DFT results

compound  system  theory  remark  lowest-energy removal cost among the sites examined, any ligands taken off the surface [eV]
initially bare Cu(110), after adsorbing 2.8 Cl per nm²  removal of one surface atom as CuCl(g), 0.72 nm² cell  rev-vdW-DF2//r2SCAN+rVV10  not checked against measurements; an upper bound  3.72